DFT results

- bare TiN(100) slab, WOCl4 adsorbed on a full inhibitor layer of aniline (bound by aniline → C6H6N* + ½ H2; 4.5 per nm²), 1.78 nm² cell: r2SCAN+rVV10 (remark: the adsorbed precursor is ionized, so this holds only at about one per cell) closest W···H contact, W of the molecule to H of an inhibitor 3.14 Å, precursor W height above the top non-hydrogen atom of the undisturbed layer 2.7 Å, net Bader charge of the adsorbed molecule -0.58 e